DFT results

Within PBEsol+DMFT, MnCaO₂ [Pmmn] (at 2 GPa) is found to have a max. long-lived d moment (PM state) of 4.854 μB and a largest instantaneous d-shell magnetic moment of 4.869 μB.
Hg₆PbCdSe₈ [Pm] was studied in DFT-r2SCAN, where its E_form equals -0.31 eV atom⁻¹.